{"formula": "Be2Zn3SSe4", "sg": "Cm", "xc": "DFT-HSE06", "calculated band gap [eV]": 3.24}